According to PET-OMat-S (machine-learned potential), a (101̄0)-oriented surface of Sc₄RhInGa₂ (R3̄m) (6.8 Å thick) has a surface energy per unit area of 1.16 J m-2.

At the DFT-LDA level, a (110)-oriented surface of MgNbCo₂ (Fm3̄m) (8.4 Å thick) (remark: doubtful: it includes the strain energy of another functional's geometry) shows a surface energy per unit area of 2.15 J m-2.

At the HSE03 level, a (100)-oriented surface of Mg₃Zn₂ (Immm) (8.8 Å thick) (remark: doubtful: it includes the strain energy of another functional's geometry) shows a surface energy per unit area of 0.83 J m-2.

At the TM level, a (010)-oriented surface of TlCNS (Pbcm) (16.7 Å thick) (remark: doubtful: it includes the strain energy of another functional's geometry) shows a surface energy per unit area of 0.22 J m-2.

At the DFT-LDA level, the (10-10) surface of Ca6NiSb2 (P-62m) (7.1 Å film) (remark: doubtful: it includes the strain energy of another functional's geometry) shows a surface energy per unit area of 0.68 J m-2.

According to hybrid DFT (HSE06), the (110) surface of AuAgSb (F-43m) (18.2 Å film) (remark: doubtful: it includes the strain energy of another functional's geometry) has a surface energy per unit area of 0.50 J m-2.

According to DFT (PBEsol), a (110)-oriented surface of CaMg₄La₅ (P4/mmm) (5.6 Å thick) has a surface energy per unit area of 0.77 J m-2.

At the mBEEF level, the (001) surface of CaNbO3 (Pnma) (5.5 Å film) (remark: doubtful: it includes the strain energy of another functional's geometry) shows a surface energy per unit area of 1.11 J m-2.

At the r2SCAN+SOC level, the (100) surface of YPd2Si2 (I4/mmm) (6.1 Å film) shows a surface energy per unit area of 1.69 J m-2.

According to DFT (PBEsol), a (010)-oriented surface of Ir₂Si (Pnma) (4.0 Å thick) has a surface energy per unit area of 2.55 J m-2.

At the SevenNet-l3i5 (machine-learned potential) level, a (110)-oriented surface of RuCoGa₂ (Fm3̄m) (10.3 Å thick) shows a surface energy per unit area of 1.53 J m-2.

According to r2SCAN+SOC, a (101̄0)-oriented surface of HfPdAs (P6̄2m) (17.2 Å thick) (remark: doubtful: it includes the strain energy of another functional's geometry) has a surface energy per unit area of 1.56 J m-2.

According to hybrid DFT (HSE06), the (11-20) surface of Ni3Si4 (R-3m) (5.4 Å film) (remark: doubtful: it includes the strain energy of another functional's geometry) has a surface energy per unit area of 1.69 J m-2.

According to DFT (r2SCAN), a (100)-oriented surface of YWN₃ (Ama2) (7.5 Å thick) has a surface energy per unit area of 1.42 J m-2.

At the r2SCAN+SOC level, the (100) surface of YPd2Ga (Pnma) (10.9 Å film) (remark: doubtful: it includes the strain energy of another functional's geometry) shows a surface energy per unit area of 1.58 J m-2.

At the DFT (PBEsol) level, a (001)-oriented surface of RuAsSe (P2₁/c) (8.5 Å thick) shows a surface energy per unit area of 1.04 J m-2.

According to PET-OMat-S (machine-learned potential), a (101̄0)-oriented surface of IrRhPd (P3̄m1) (9.4 Å thick) has a surface energy per unit area of 2.13 J m-2.

At the MACE-MPA-0 (machine-learned potential) level, the (100) surface of YTaO4 (Pmn21) (7.1 Å film) shows a surface energy per unit area of 0.79 J m-2.

At the PET-OMat-S (machine-learned potential) level, the (100) surface of KHI2 (I4/mcm) (11.8 Å film) shows a surface energy per unit area of 0.05 J m-2.

At the vdW-DF3-opt2 level, a (001)-oriented surface of CaNiIn₂ (Cmcm) (15.0 Å thick) (remark: doubtful: it includes the strain energy of another functional's geometry) shows a surface energy per unit area of 1.19 J m-2.

At the hybrid DFT (HSE06) level, a (110)-oriented surface of Sc₅Ag₄Al (P4/mmm) (7.2 Å thick) (remark: doubtful: it includes the strain energy of another functional's geometry) shows a surface energy per unit area of 1.30 J m-2.

According to N12, a (110)-oriented surface of Cu₄As (I4/m) (12.3 Å thick) has a surface energy per unit area of 1.44 J m-2.

At the DFT-LDA level, a (100)-oriented surface of Ta₇Mo (I4/mmm) (11.5 Å thick) (remark: doubtful: it includes the strain energy of another functional's geometry) shows a surface energy per unit area of 2.92 J m-2.

At the DFT (PBEsol) level, a (100)-oriented surface of ZrTiSn (I4/mmm) (7.9 Å thick) shows a surface energy per unit area of 1.97 J m-2.

At the hybrid DFT (HSE06) level, the (10-11) surface of Cu2Sb3 (R-3c) (8.4 Å film) (remark: doubtful: it includes the strain energy of another functional's geometry) shows a surface energy per unit area of 0.49 J m-2.

According to PET-MAD-S 1.6 (machine-learned potential), the (0001) surface of Au2Cu3 (R-3m) (3.6 Å film) has a surface energy per unit area of 1.35 J m-2. As measured, Cu0.6Au0.4 (alloy) has a mean surface energy of 0.93 J/m² (1123 K).

According to PBEsol+SOC, a (112̄0)-oriented surface of RuCo₃ (P6̄m2) (3.8 Å thick) has a surface energy per unit area of 2.99 J m-2.

According to r2SCAN+D3(BJ), a (110)-oriented surface of Y₃Zn₂Si₄ (C2/m) (11.3 Å thick) has a surface energy per unit area of 1.57 J m-2.

At the DFT (PBEsol) level, a (100)-oriented surface of K₂HgGeSe₄ (I4̄2m) (11.9 Å thick) shows a surface energy per unit area of 0.22 J m-2.

According to DFT (PBEsol), a (112̄0)-oriented surface of BaGaSnH (P3m1) (9.0 Å thick) has a surface energy per unit area of 0.74 J m-2.

According to hybrid DFT (HSE06), a (100)-oriented surface of BaLaBi (I4/mmm) (4.9 Å thick) (remark: doubtful: it includes the strain energy of another functional's geometry) has a surface energy per unit area of 0.57 J m-2.

According to MACE-MPA-0 (machine-learned potential), a (001)-oriented surface of orthorhombic Sb₂O₃ (Pccn) (8.1 Å thick) has a surface energy per unit area of 0.62 J m-2.